Computed values

| compound | case | theory | remark | result |
|---|---|---|---|---|
| HfF$_{4}$ (100) surface | ligand transfer F* + SiI4 → I* + SiFI3, which hands I to a top Hf atom (originally bonded to 6 F), 1.52 nm² slab cell | ωB97M-V//r2SCAN+rVV10 | not checked against measurements; the product has a lower form | ΔE (separated reactants → separated products) 0.19 eV; product desorption energy 0.97 eV |
| otherwise H-covered Si(001)-2×1 | reaction I* + H* → HI(g) (recombinative desorption) at neighbouring atoms of two dimers in one row (Si-I and Ge-H), 2.36 nm² cell | rev-vdW-DF2//r2SCAN+rVV10 | not checked against measurements | ΔE$_{rxn}$ (to separated products) 2.90 eV |
| the reaction CH3OH* → CH3O* + H* on Ru(10-15) precovered with 1.8 acac per nm² | 1.69 nm² cell, acac: acetylacetonate | RPBE//rev-vdW-DF2 | not checked against measurements | ΔE of reaction with adsorbates at infinite separation -0.51 eV |
| otherwise adsorbate-free GaAs(110) surface | reaction H* + H* → H2(g) (recombinative desorption) at two bonded surface atoms (Ga-H and N-H), in-plane supercell area 1.35 nm² | RPBE//r2SCAN+rVV10 | not checked against measurements | energy of reaction to the separated products 0.89 eV; reaction energy to the adsorbed products, before desorption 0.95 eV; desorption energy of the gaseous product -0.06 eV |
| conversion of adsorbed cyclo[CCCHCHCH] to adsorbed CHCHCCCH on CoSi$_{2}$(110) terminated by both Co and Si | - | optB88-vdW//rev-vdW-DF2 | not checked against measurements; the surface itself rearranges | ΔE of reaction with adsorbates at infinite separation 0.62 eV |
| Al(CH3CH(CH2)CH3)2* + RuCl2(CO)3* → Al(CH3CH(CH2)CH3)2Cl* + RuCl(CO)3* on the Al/Ru-terminated RuAl(110) surface | - | RPBE//rev-vdW-DF2 | this method puts whole depositions too far uphill | ΔE of reaction with adsorbates at infinite separation -0.55 eV |
| reaction AlH2(Me-amd)* → AlH(Me-amd)* + H* on Al/Cu-terminated η2-CuAl(001) (axes b < c < a) | Me-amd: N,N'-dimethylacetamidinate | r2SCAN+rVV10//rev-vdW-DF2 | this method puts whole depositions too far uphill | ΔE of reaction with adsorbates at infinite separation -0.11 eV |
| Br transfer from adsorbed SiBr$_{2}$CH$_{3}$ to the Si/Ti-terminated C54-TiSi$_{2}$(131) surface (unit cell with a < b < c) to give SiBrCH$_{3}$* and Br* | - | optB88-vdW//rev-vdW-DF2 | not checked against measurements | ΔE of reaction with adsorbates at infinite separation -0.37 eV |
| CHCHCCHCC(a) → CCHCC(a) + C$_{2}$H$_{2}$(a) on the iridium (100) surface | - | rev-vdW-DF2 | not checked against measurements | ΔE of reaction with adsorbates at infinite separation 0.06 eV |
| reaction Cu(P(CH3)3)(Cp)* → Cu(P(CH3)3)* + (Cp)* on Al/Cu-terminated θ-CuAl2(101) | - | r2SCAN+rVV10//rev-vdW-DF2 | this method puts whole depositions too far uphill; a bond is so stretched that an adsorbate may be little more than its pieces | ΔE of reaction with adsorbates at infinite separation -1.16 eV |
| clean AlN(10$\bar{1}$0) surface | etch step *Al + *NH2 + HCl(g) → *Al-Cl + NH3(g) (HCl turning NH2 into NH3; once the site has reacted with 2 HCl), A$_{cell}$ = 0.93 nm² | RPBE//r2SCAN+rVV10 | not checked against measurements | ΔE$_{rxn}$ with reactants and products at infinite separation 0.34 eV |
| reaction SiH3CH3* → CH3* + SiH3* on Ni-terminated δ-Ni2Si(100) (axes b < a < c) precovered with 5.7 Cl per nm² | slab cell with a surface area of 1.05 nm² | rev-vdW-DF2 | not checked against measurements | ΔE of reaction with adsorbates at infinite separation 0.16 eV |